Compound; Space group; System; Method; Result; observed
Zr2S2SeTe; P3m1; -; OFR2; near-Fermi-level density of states (DOS, window half-width ≈ 0.2 eV) 0.238 states/eV per atom; -
Y4C2SbAs; P-6m2; -; HSE; near-Fermi-level density of states (DOS, window half-width ≈ 0.2 eV) 0.239 states/eV per atom; -
MgRhCu₂; I4̄m2; -; HSE; "near-Fermi-level density of states (DOS, window half-width ≈ 0.2 eV) 0.292 states/eV per atom; average v_F 7.834 10⁵ m/s"; -
CaTiCu₂; P4/mmm; -; HSE12; "near-Fermi-level density of states (DOS, window half-width ≈ 0.2 eV) 0.430 states/eV per atom; spin polarization around the Fermi energy -12.68 %; largest local spin magnetic moment μ_spin 0.599 μB"; -
Cu3Au-type MnNi₃; -; -; LDA; "near-Fermi-level density of states (DOS, window half-width ≈ 0.2 eV) 1.229 states/eV per atom; average v_F 2.092 10⁵ m/s; spin polarization around the Fermi energy 11.34 %; largest local spin magnetic moment μ_spin 2.956 μB"; ordered moment 3.2 μB (for Mn, ordered alloy)
Sc₃Ru₂Tl; P4/mmm; constrained to the Sc₃Ru₂Al lattice; r²SCAN; near-Fermi-level density of states (DOS, window half-width ≈ 0.2 eV) 0.390 states/eV per atom; -
TaRu; Pmmn; constrained to the MoRu lattice; TM; "near-Fermi-level density of states (DOS, window half-width ≈ 0.2 eV) 1.176 states/eV per atom; average v_F 3.699 10⁵ m/s"; -
ZrGe2; Cmcm; -; HSE; near-Fermi-level density of states (DOS, window half-width ≈ 0.2 eV) 0.225 states/eV per atom; -
AgInTe₂ (silver indium telluride); P3m1; -; r²SCAN; near-Fermi-level density of states (DOS, window half-width ≈ 0.2 eV) 0.132 states/eV per atom; -
orthorhombic palladium monosilicide; -; biaxial ε_∥ = -3.6%, (100) plane; r²SCAN-L; "near-Fermi-level density of states (DOS, window half-width ≈ 0.2 eV) 0.270 states/eV per atom; elastic strain energy 26.82 meV per atom; average in-plane normal stress (+ tensile, − compressive) -8.151 GPa"; -
Ti2InC; R3m; -; GGA-PBEsol; "near-Fermi-level density of states (DOS, window half-width ≈ 0.2 eV) 0.322 states/eV per atom; average v_F 4.281 10⁵ m/s"; -
C40 vanadium disilicide; P6₂22; +0.75% [112̄0]/[11̄00] shear strain; SOGGA; "near-Fermi-level density of states (DOS, window half-width ≈ 0.2 eV) 0.588 states/eV per atom; elastic strain energy 0.381 meV per atom; shear stress 1.317 GPa"; -